First-principles data

PBEsol+D3 gives an In-on-Si substitution (site 1 of 4) in Si₆C₅Ge in Pmm2 (1 of 24 replaced) an average DOS within approximately ±0.4 eV of the Fermi level of 0.057 states/eV per atom.

DFT-LDA gives a substitutional Cd impurity in body-centered tetragonal In (1 of 27 replaced) an average DOS within approximately ±0.4 eV of the Fermi level of 0.445 states/eV per atom.

rVV10 predicts that GeGa₂Sb₂Te₇ in P3m1 has an average DOS within approximately ±0.4 eV of the Fermi level of 0.439 states/eV per atom.

GGA-PBEsol gives Al₄Ni₂NbTi in Pmm2 an average DOS within approximately ±0.4 eV of the Fermi level of 0.758 states/eV per atom.

DFT-LDA gives a neutral Ge interstitial in PbGe7 in P3m1 (32-atom cell) an average DOS within approximately ±0.4 eV of the Fermi level of 0.213 states/eV per atom.

r²SCAN predicts that an As-on-Si substitution (next to 6 Si, 5 Ti and 1 W) in Ti₃WSi₂Ge₂ in Pm (1 of 8 replaced) has an average DOS within approximately ±0.4 eV of the Fermi level of 0.548 states/eV per atom.

DFT-LDA gives TaNb₄N₅ in Amm2 an average DOS within approximately ±0.4 eV of the Fermi level of 0.122 states/eV per atom.

r²SCAN predicts that a neutral Ni monovacancy in NiZr₂ in I4/mcm (simulation box of 24 atoms) has an average DOS within approximately ±0.4 eV of the Fermi level of 0.977 states/eV per atom.

GGA-PBEsol gives NbTa₂Si₆ in C222 an average DOS within approximately ±0.4 eV of the Fermi level of 0.316 states/eV per atom.

r²SCAN predicts that a neutral Sn-on-Nb antisite in cubic SnNb₃ (simulation box of 32 atoms) has an average DOS within approximately ±0.4 eV of the Fermi level of 0.855 states/eV per atom.

GGA-PBEsol predicts that a Li-on-Ni substitution (next to 4 Mn and 8 Ni) in Ni₆FeMn in P4/mmm (4.17% Li-doped, under -2% (001) epitaxial strain) has an average DOS within approximately ±0.4 eV of the Fermi level of 0.830 states/eV per atom, a spin polarisation in the vicinity of the Fermi level of -16.73 %, a total spin magnetic moment of the cell of 37.45 Bohr magnetons and a max. atomic spin moment ms of 3.237 Bohr magnetons.

r²SCAN predicts that Pd2As in P-62m has an average DOS within approximately ±0.4 eV of the Fermi level of 0.496 states/eV per atom.

GGA-PBEsol predicts that a Nb-on-Ti substitution in TiHf₃N₄ in Pm3̄m (1 of 4 replaced) has an average DOS within approximately ±0.4 eV of the Fermi level of 0.358 states/eV per atom.

GGA-PBEsol gives α-Nb₂C in Pnma an average DOS within approximately ±0.4 eV of the Fermi level of 0.476 states/eV per atom.

DFT-LDA gives a neutral O interstitial in ZnSnN2 in P-6m2 (32-atom cell) an average DOS within approximately ±0.4 eV of the Fermi level of 0.119 states/eV per atom.

r²SCAN predicts that a Ge-on-Sb substitution (5-fold site) in Pd₂LaSb₂ in P4/nmm (25% Ge-doped) has an average DOS within approximately ±0.4 eV of the Fermi level of 0.440 states/eV per atom.

rev-vdW-DF2 predicts that Ta substituting for V in HfVMo2 in P2/m (25% Ta) has an average DOS within approximately ±0.4 eV of the Fermi level of 1.003 states/eV per atom.

GGA-PBE gives a Bi-on-Si substitution (next to 3 Ge, 2 Si and 5 W) in W₃GeSi₅ in Fmm2 (1 of 15 replaced) an average DOS within approximately ±0.4 eV of the Fermi level of 0.201 states/eV per atom.

GGA-PBE predicts that a neutral Ta monovacancy (site 1 of 2) in NbTa₄N₅ in P6̄m2 (simulation box of 40 atoms) has an average DOS within approximately ±0.4 eV of the Fermi level of 0.202 states/eV per atom.

GGA-PBE predicts that an Au-on-Fe substitution in a sheet of FeS (5.56% Au-doped) has an average DOS within approximately ±0.4 eV of the Fermi level of 0.560 states/eV per atom.

GGA-PBE predicts that a B-on-C substitution (next to 6 Nb) in AlNbHfC in P3̄m1 (1 of 8 replaced) has an average DOS within approximately ±0.4 eV of the Fermi level of 0.349 states/eV per atom.

GGA-PBEsol gives a neutral Nb monovacancy (12-fold site) in Nb₅Se₄ in I4/m (simulation box of 27 atoms) an average DOS within approximately ±0.4 eV of the Fermi level of 0.590 states/eV per atom.

GGA-PBE gives CuPt-ordered Ga₂AsSb an average DOS within approximately ±0.4 eV of the Fermi level of 0.047 states/eV per atom.

r²SCAN+SOC predicts that a Zr-on-Hf substitution in NbHfC₂ in P4/mmm (1 of 8 replaced) has an average DOS within approximately ±0.4 eV of the Fermi level of 0.257 states/eV per atom.

r²SCAN gives a Cl-on-O substitution (next to 2 Ta and 1 W) in WTaO₄ in Cmmm (1 of 16 replaced) an average DOS within approximately ±0.4 eV of the Fermi level of 0.439 states/eV per atom.

GGA-PBEsol predicts that PtTi₃Si₄ in Pm has an average DOS within approximately ±0.4 eV of the Fermi level of 0.607 states/eV per atom.

LAK gives a Fe-on-Ni substitution (site 2 of 2) in Ni₃CoSi₈ in Pmmm (1 of 6 replaced) (remark: doubtful) an average DOS within approximately ±0.4 eV of the Fermi level of 0.189 states/eV per atom.

GGA-PBEsol gives ZrHf₆N₇ in C2/m an average DOS within approximately ±0.4 eV of the Fermi level of 0.316 states/eV per atom.

GGA-PBEsol predicts that a neutral O vacancy (next to 2 Ti and 1 V) in TiVO4 in P-421m (24-atom cell) has an average DOS within approximately ±0.4 eV of the Fermi level of 0.400 states/eV per atom, a spin polarisation in the vicinity of the Fermi level of 77.13 %, a total spin magnetic moment of the cell of 5.995 Bohr magnetons and a max. atomic spin moment ms of 1.362 Bohr magnetons.

revTPSS predicts that a Ga-on-Si substitution in WSiC₂ in R3m (14.3% Ga-doped) has an average DOS within approximately ±0.4 eV of the Fermi level of 0.365 states/eV per atom.

r²SCAN predicts that Hf₂CSi in Pmn2₁ has an average DOS within approximately ±0.4 eV of the Fermi level of 0.415 states/eV per atom.

optB88-vdW predicts that a neutral Te monovacancy (next to 3 Nb) in MoNbTe₄ in P6̄m2 (simulation box of 24 atoms) has an average DOS within approximately ±0.4 eV of the Fermi level of 0.302 states/eV per atom.